First-principles data

formula  space group  case  theory  remark  result
bare GaN(10-10)  -  etch step (*N)2(*NH)GaF → the surface without it + GaF(g) (GaF leaving; once the site has reacted with 1 HF), 0.99 nm² cell  r²SCAN+rVV10  -  highest occupied level of the slab (before the step, relative to vacuum) -6.35 eV; lowest unoccupied level of the slab (before the step, relative to vacuum) -4.37 eV; highest occupied level of the slab (after the step, with any gaseous product gone, relative to vacuum) -5.53 eV; lowest unoccupied level of the slab (after the step, with any gaseous product gone, relative to vacuum) -5.03 eV
NbB2  #191  W_Nb defect  optB86b-vdW on r²SCAN geometries  not checked against measurements  solution energy (against bulk W and bulk Nb) 1.95 eV
Si0.5Ge0.5(100)-(2×1), with one F on each dimer atom  -  etch step (*Ge)(*Si)SiF2 + H(g) → (*Ge)SiHF2 + *Si• (H• breaking the Si-Si back bond; once the site has reacted with 1 F2), at a site with one Si that starts bonded to F at 1.59, F at 1.59, Si at 2.34 and Ge at 2.38 Å, whose 2.34 Å bond breaks, 1.22 nm² cell  HSE06-D3(BJ)//r²SCAN+rVV10  not checked against measurements; one random arrangement of the alloy  reaction energy (from the separated reactants to the product) -1.26 eV
tellurantimony (Sb2Te3)  -  Pt_i defect, with the pure elements as reservoirs  r²SCAN+rVV10 with HSE06 band edges  an unsure finite-size correction; a lower state may be missing; not checked against measurements  formation energy with Fermi level in mid gap 0.58 eV; most stable charge with Fermi level in mid gap 0.00 e
monoclinic (P21/c) ZrO2 with Si on 3.12% of the cation sites and Ti on 3.12% of the cation sites  -  stress-free, one quasi-random Zr30SiTiO64 cell  r²SCAN+rVV10  not checked against measurements  Hill bulk modulus 197 GPa; Hill shear modulus 83 GPa
orthorhombic (Pca2_1) Hf0.5Zr0.5O2(111) ferroelectric capacitor with Ru(0001) electrodes at zero bias  -  6 cation planes thick, ordered alloy, hcp Ru strained to fit the film, abrupt single-domain model, polarization counted from cubic fluorite, with Nb in place of the metal of the electrode's first plane at its top interface, polarized toward the top interface  r²SCAN+rVV10  not checked against measurements; the film became distorted at an interface  out-of-plane zero-field polarization of the structure in the film's middle (counted from cubic fluorite) 26.3 μC/cm²; electric displacement field in the film's middle 24.5 μC/cm²; out-of-plane strain in the film's middle (relative to the bulk at the same in-plane lattice) 0.1 %; mean out-of-plane polar cation-anion offset in the bulk 0.17 Å
Ge(100)-(2×1), with one H on each dimer atom  -  etch step (*Ge)2(*GeH)Ge(OH) + H2O(g) + NH3(g) → (*Ge)2Ge(OH)2 + *GeH2 + NH3(g) (H2O breaking the Ge-Ge dimer bond, with NH3 as the proton's relay), 1.28 nm² cell  RPBE//r²SCAN+rVV10  not checked against measurements  co-adsorption energy of both molecules before reaction (negative if bound) -0.27 eV
α-cristobalite SiO2(101) with 4.9 single silanols per nm²  -  band of the antisymmetric C-H stretch of CH3 bonded to N (the lower in wavenumber of 2 such; 6 modes per cell) at the reacting site after the step O-H* + HfCp(NMe2)3 → O-Hf(NMe2)3* + CpH, 1.6 nm² cell  rev-vdW-DF2  such values missed their lab check in r2SCAN+rVV10; the product may have lower forms  harmonic wavenumber (intensity-weighted mean) 2894 cm-1